- C10H8O2 [P-1]: r²SCAN+rVV10 shifted to the HSE06 gap refractive index at 589 nm for light polarized at 31° to a 1.64, refractive index (589 nm, 10° from c) 1.89, refractive index at 589 nm in a direction 32° from the b axis 2.06
- ordered SnSe0.75S0.25 [Pm]: r²SCAN+rVV10 shifted to the HSE06 gap refractive index at 589 nm for light polarized at 7° to a 4.73, n(589 nm) nearly ⊥ ab 5.50, b-axis refractive index at 589 nm 5.50
- C7H12INO [P-1]: r²SCAN+rVV10 shifted to the HSE06 gap refractive index at 589 nm for light polarized at 15° to a 1.69, refractive index (589 nm, 19° from c) 1.76, refractive index at 589 nm in a direction 33° from the b axis 1.84
- NaGeSbO5 [C2/c]: r²SCAN shifted to the HSE06 gap refractive index n for 589 nm light polarised nearly normal to the b–c plane 1.78, b-axis refractive index at 589 nm 1.80, refractive index (589 nm, 5° from c) 1.80
- Cs2La2HfS6 [C2/m]: r²SCAN+rVV10 shifted to the HSE06 gap refractive index n for 589 nm light polarised normal to (001) 2.18, RI at 589 nm (along a) 2.35, b-axis refractive index at 589 nm 2.35
- Sn2PoS6 [P-31m]: r²SCAN shifted to the HSE06 gap + spin-orbit coupling n(E ⊥ c) at 589 nm 4.35, index of refraction along c at a wavelength of 589 nm 3.65
- RbOsH2Br8 [P-1]: r²SCAN+rVV10 shifted to the HSE06 gap refractive index at 589 nm in a direction 27° from the b axis 2.02, refractive index at 589 nm for light polarized at 54° to a 2.56, refractive index (589 nm, 14° from c) 2.90
- Ni2Ge(BO3)2 [R-3]: r²SCAN+U+rVV10 shifted to the HSE06 gap n(E ⊥ c) at 589 nm 2.08, index of refraction along c at a wavelength of 589 nm 2.06
- CaCeAs2 [R-3m]: r²SCAN+rVV10 shifted to the HSE06 gap n(E ⊥ c) at 589 nm 4.90, index of refraction along c at a wavelength of 589 nm 4.43
- SrBi2B4O10 [P-1]: r²SCAN shifted to the HSE06 gap refractive index at 589 nm in a direction 8° from the b axis 1.89, refractive index at 589 nm for light polarized at 47° to a 1.94, refractive index (589 nm, 26° from c) 1.96
- RbSnI2Br [P21/m]: r²SCAN+rVV10 shifted to the HSE06 gap refractive index at 589 nm for light polarized at 23° to a 2.13, refractive index (589 nm, 41° from c) 2.27, b-axis refractive index at 589 nm 2.27
- RbMgBi [P4/nmm]: r²SCAN shifted to the HSE06 gap + spin-orbit coupling n(E ⊥ c) at 589 nm 3.52, index of refraction along c at a wavelength of 589 nm 3.38